Computed values

Within r2SCAN meta-GGA, Co3In2S2 [R-3m, #166] is found to have a net magnetic moment μ of 0.00 Bohr magnetons per atom.